Calculated properties

At the r2SCAN level, YbHg (Pm-3m) (remark: doubtful: the average over energy may be far from the value at the Fermi level itself, and can even change the other way) shows a N(E) within ~0.4 eV of EF of 4.947 states/eV per atom.
According to r2SCAN, Zn substituting for Pd in Sc4PdNi2Cu (R-3m) (1 in 4) has a lattice parameter along the a axis of 4.538 Å, a c-axis lattice parameter of 22.25 Å, an average distance from the dopant site to its 8 nearest neighbors of 2.800 Å and a lattice volume change on a per-atom basis of 0.042 %.
At the PBEsol level, AlZn7S5Te3 (P1, triclinic) (intermediate pair configuration) shows a lattice parameter along the a axis of 7.931 Å, a cell parameter along the b axis of 7.928 Å, a c-axis lattice parameter of 13.67 Å and a shortest Al–Al distance of 4.826 Å.
At the PBEsol level, the (110) surface plane of Hf2TaIr intermetallic (P4/mmm, tetragonal) (film thickness 9.2 Å) shows a calculated band gap Eg of 0.00 eV.
At the HSE12 level, the (010) surface plane of SrCu2In5 intermetallic (C2/m, monoclinic) (film thickness 7.8 Å) shows an E_vac − EF of 4.02 eV.
According to r2SCAN, a neutral Al vacancy (4-fold site) in InAl2B3N6 (Cm) (36-atom cell) has an average nearest-neighbor outward relaxation at the defect site of 0.144 Å and a max. displacement of host atoms of 0.692 Å.
At the PBEsol level, K2CuBrCl6 (I4/mmm, tetragonal) shows a calculated band gap Eg of 0.48 eV.
According to mBEEF, the (110) surface plane of Ta8Nb intermetallic (I4/mmm, tetragonal) (film thickness 20.9 Å) (remark: doubtful: it includes the strain energy of another functional's geometry) has an E_surf of 2.43 J m-2.
According to PBEsol, BaMg6Al2 intermetallic (P4/mmm, tetragonal) has a N(E) within ~0.4 eV of EF of 0.447 states/eV per atom.
At the r2SCAN level, indium-site tin (Sn_In) (site 1 of 5) in In5AlN4As2 (P3m1, trigonal) (sublattice concentration 1/15) shows a N(E) within ~0.4 eV of EF of 0.138 states/eV per atom.
At the MACE-MPA-0 (machine-learned potential) level, rhodium-site cobalt (Co_Rh) in RhPd6Ni intermetallic (P4/mmm, tetragonal) (sublattice concentration 1/4) shows a substitutional energy of -0.12 eV.
At the MACE-MPA-0 (machine-learned potential) level, Ti2CrN3 (C2/m) shows an arithmetic mean of the Voigt and Reuss shear moduli of 123.8 GPa, a Young's modulus E in the Hill approximation of 316.8 GPa and a Poisson's ratio (Voigt–Reuss–Hill average) of 0.280.